Computed values

At the r2SCAN level, a (110) slab of FeMn3 (Pmmm, no. 47) shows an E_surf of 1.77 J/m2.